Simulation summary

RPBE//r2SCAN+rVV10 run on α-cristobalite SiO2(101) with 4.9 Cl per nm², etch step (*O)3SiCl + HF(g) + HF(g) → (*O)2SiClF + *OH + HF(g) (HF breaking the Si-O back bond, with a second HF as the proton's relay), 1.63 nm² cell (remark: not checked against measurements; a better way to the gas may need less) finished: energy required to desorb the volatile reaction product = -0.09 eV